Rb2NaTa3O9 (rubidium sodium tantalum oxide) in P-3m1 by AM05 → theoretical smallest direct gap 2.268 eV
MnCo4Ge6 in I-42m by HSE06 → net moment 0.50 μB per atom
intermetallic TiV5Cr2 in I4/mmm by LDA → energy of formation 0.02 eV per atom
intermetallic VFe2Ni5 in I4/mmm by PBEsol (remark: doubtful) → density 8.761 g/cm³, mean distance to the nearest neighbour 2.458 Å, lattice constant a 4.917 Å, lattice constant c 7.152 Å, mean distance from the V site to its 12 nearest neighbours 2.482 Å